DFT results

Task: estimate the r2SCAN+rVV10 result for a free-standing (111) film of 5 cation layers cut from polar orthorhombic (Pca21) Hf0.5Zr0.5O2 (polar axis c, Hf and Zr in alternate planes, at -1.5% biaxial strain, bare) (remark: not checked against measurements).
Answer: average metal–oxygen bond distance for O bonded to 2 cations at the positively poled surface 2.02 angstrom, ⟨q_Bader⟩ of O_2c at the positive polar surface -1.29 e, average metal–oxygen bond distance for O bonded to 3 cations at the positively poled surface 2.16 angstrom, ⟨q_Bader⟩ of O_3c at the positive polar surface -1.34 e, average metal–oxygen bond distance for O bonded to 4 cations at the positively poled surface 2.17 angstrom and ⟨q_Bader⟩ of O_4c at the positive polar surface -1.34 e

Task: estimate the LAK on r2SCAN geometries result for an O atom (bonded to 2 In and 1 Ga at 1.82 to 2.14 Å) in amorphous oxide with a metal composition of In:Ga:Zn = 3:2:1 (defect-free, quenched sample 1) (remark: such values missed their lab check; a learned potential made the glass).
Answer: C_Q (e²qQ/h) of ¹⁷O 4.61 MHz

Q: What does r2SCAN give for C at the asymmetric 35.4° grain boundary (1 -4 1)/(-11 -4 5) (Σ27) in bcc Mo (lowest arrangement found, 3.17 solute atoms per nm²) (remark: the solute changed the boundary's structure)?
A: The smallest distance between an carbon atom and any molybdenum atom is 2.09 angstrom, the average net Bader charge per C solute atom is -1.54 e and the mean atomic volume of the C solutes from Voronoi tessellation is 10.2 Å³.

Task: estimate the r2SCAN+rVV10 result for Mo(CO)6 adsorbed on a full inhibitor layer of 2,2,6,6-tetramethyl-3,5-heptanedione (enol) (bound by Hthd + OH* → C11H19O2* + H2O; 1.8 per nm²) on amorphous Al2O3 with 7.2 OH per nm² (1.11 nm² cell) (remark: one patch of a glass that a learned potential made; the slab has a lower form).
Answer: nearest-neighbor distance from the molecule's O to inhibitor H 2.58 angstrom, precursor Mo height above the top non-hydrogen atom of the undisturbed layer 2.4 angstrom and Q_Bader(adsorbate) -0.02 e